DFT results

anti-ThCr2Si2-type La2BiO2 | LDA (remark: doubtful: it includes the strain energy of another functional's geometry) | E_f: -2.84 eV atom⁻¹
In3P2Sb (P3m1) | r2SCAN (remark: doubtful: it includes the strain energy of another functional's geometry) | E_f: -0.27 eV atom⁻¹
platinum ruthenium nickel silicide (PtRuNi2Si4) (Pm) | vdW-DF2 | E_f: -0.32 eV atom⁻¹
cubic SrTiO3 | r2SCAN+rVV10 | E_f: -3.53 eV atom⁻¹; vs experiment: formation enthalpy -1680.7 kJ/mol (298 K)
BiSb3SeTe5 (R3m) | PBE+D3(BJ) | E_f: -0.17 eV atom⁻¹
vanadium platinum telluride (VPtTe4) (P2/m) | PBE+D3(BJ) | E_f: -0.28 eV atom⁻¹
Ni-Cu-Sn compound Ni2CuSn (P-6m2) | PBEsol | E_f: 0.13 eV atom⁻¹
platinum iridium silicide (Pt3IrSi4) (Pm) | rSCAN (remark: doubtful: it includes the strain energy of another functional's geometry) | E_f: -0.69 eV atom⁻¹